- gas-phase dissociative electron attachment e⁻ + CoF(iPr-amd) → Co(iPr-amd)⁻ + F, iPr-amd: N,N'-diisopropylacetamidinato: r2SCAN-D4//ωB97X-D3(BJ) (remark: not checked against measurements; a ground state's spin is unsure) thermochemical threshold at 0 K 5.02 eV
- gas-phase dissociative electron attachment e⁻ + NbF5(OMe2) → NbF5⁻ + Me2O: r2SCAN-D4//ωB97X-D3(BJ) (remark: not checked against measurements) thermochemical threshold at 0 K -0.58 eV
- gas-phase dissociative ionization e⁻ + Ge(NMe2) → Ge + NMe2⁺ (rearranged) + 2 e⁻: PBE0-D3(BJ)//ωB97X-D3(BJ) (remark: not checked against measurements; an atom's spin-orbit lowering may be too small) thermochemical threshold at 0 K 9.02 eV
- the gas-phase dissociative electron attachment e⁻ + WOCl4(thf) → WOCl3(thf)⁻ + Cl, thf: tetrahydrofuran: ωB97M-V//ωB97X-D3(BJ) (remark: not checked against measurements; far from the other functionals; a ground state's spin is unsure) thermochemical threshold at 0 K 0.75 eV
- gas-phase dissociative electron attachment e⁻ + Se(NH2)(OtBu) → Se(NH2)⁻ + OtBu: B2GP-PLYP-D3(BJ)//ωB97X-D3(BJ) (remark: not checked against measurements) thermochemical threshold at 0 K 1.01 eV
- gas-phase dissociative ionization e⁻ + Ni(OH)(dmap) → Ni(dmap)⁺ + OH + 2 e⁻, dmap: 1-dimethylamino-2-propoxo: PBE0-D3(BJ)//ωB97X-D3(BJ) (remark: not checked against measurements) thermochemical threshold at 0 K 10.41 eV
- gas-phase ion-pair formation e⁻ + TeCl(NEt2) → TeCl⁻ + NEt2⁺ (rearranged) + e⁻: CCSD(T)//ωB97X-D3(BJ) (remark: not checked against measurements) thermochemical threshold at 0 K 4.82 eV
- gas-phase dissociative electron attachment e⁻ + W(CO)4(NCMe) → W(CO)4⁻ + MeCN, NCMe: acetonitrile: PBE0-D3(BJ)//ωB97X-D3(BJ) (remark: not checked against measurements) thermochemical threshold at 0 K -0.35 eV
- the gas-phase dissociative ionization e⁻ + SbMe2(NEt2) → SbMe2⁺ + NEt2 + 2 e⁻: PBE0-D3(BJ)//ωB97X-D3(BJ) (remark: not checked against measurements) thermochemical threshold at 0 K 9.59 eV
- gas-phase ion-pair formation e⁻ + Ti(NCO)(NMe2)3 → Ti(NCO)(NMe2)2⁻ + NMe2⁺ (rearranged) + e⁻: ωB97M-V//ωB97X-D3(BJ) (remark: not checked against measurements) thermochemical threshold at 0 K 8.29 eV
- gas-phase dissociative electron attachment e⁻ + MgCp(NHtBu) → Mg(NHtBu)⁻ + Cp: B2GP-PLYP-D3(BJ)//ωB97X-D3(BJ) (remark: not checked against measurements) thermochemical threshold at 0 K 2.60 eV
- the gas-phase dissociative ionization e⁻ + Ru(vtms)(CO)3 → Ru(vtms)(CO)2⁺ + CO + 2 e⁻, vtms: vinyltrimethylsilane: B2GP-PLYP-D3(BJ)//ωB97X-D3(BJ) (remark: not checked against measurements) thermochemical threshold at 0 K 8.47 eV